Task: estimate the HSE06 result for Be4IrTl [F-43m].
Answer: calculated bandgap 0.00 eV

Q: What does LAK give for TiTa2B4 [Immm]?
A: The calculated bandgap is 0.00 eV.

Task: estimate the rVV10 result for HfPt3S8 [P-3m1].
Answer: calculated bandgap 0.32 eV

Q: What does HSE06 give for SrThI6 [R-3]?
A: The calculated bandgap is 4.14 eV.